First-principles data

| Formula | Symmetry | Case | Theory | Result |
|---|---|---|---|---|
| ZnBeGeS<sub>4</sub> | I-4 | - | HSE06 | volume 19.5 Å3/atom |
| gamma-titanium monohydride | P4<sub>2</sub>/mmc | - | r2SCAN | minimum over directions of the r2SCAN phonon-limited resistivity ρ at 300 K 16.59 uOhm cm |
| ScZn3 | P63/mmc | - | r²SCAN+rVV10 | formation energy from the elements -0.33 eV atom⁻¹ |
| Th<sub>2</sub>PON | Amm2 | - | DD-r²SCANH with spin-orbit coupling | calculated bandgap 1.78 eV |
| half-Heusler MgPdSb | - | - | r2SCAN | formation energy from the elements -0.67 eV atom⁻¹ |
| Zr5BeSn3 | P63/mcm | - | PBEsol | fully quasi-harmonic average linear thermal expansivity at 300 K using the PBEsol functional 8.8 ×10⁻⁶ K⁻¹; proportion of the expansion from γ > 0 modes offset by γ < 0 modes at 300 K in PBEsol 0.0 % |
| ThMgH<sub>6</sub> | R-3m | temperature: 600, doping: 21 | r2SCAN | inertial (conductivity) effective mass at 10²¹ electrons/cm³ and 600 K 0.75 m_0; N<sub>v</sub>*K* (n-type, n = 10²¹ cm⁻³, T = 600 K) 5.8; (S²σ)_max for electron doping along the highest-PF axis (CRTA, τ = 10 fs, T = 600 K) 60.6 μW/(cm K²); conductivity effective mass m*<sub>c</sub> at 600 K for a hole concentration of 10²¹ cm⁻³ 1.40 m_0; N<sub>v</sub>*K* (p = 10²¹ cm⁻³, T = 600 K) 7.1; peak thermoelectric power factor (PF) for holes along the most favourable axis at 600 K with a constant relaxation time of 10 fs 89.2 μW/(cm K²) |
| SrIn<sub>2</sub> | Imma | - | r2SCAN | minimum over directions of the r2SCAN phonon-limited resistivity ρ at 300 K 28.79 uOhm cm; maximum-to-minimum directional resistivity ratio from the r²SCAN functional 2.24; electrical resistivity due to phonon scattering at 77 K, calculated with Ziman's formula and the r2SCAN functional 8.73 uOhm cm; temperature coefficient of resistivity (TCR) due to electron-phonon scattering at 300 K, calculated with r2SCAN 0.343 % per K; Drude momentum relaxation time at T = 300 K calculated with r²SCAN 13.6 fs; r2SCAN plasma frequency 2.95 eV |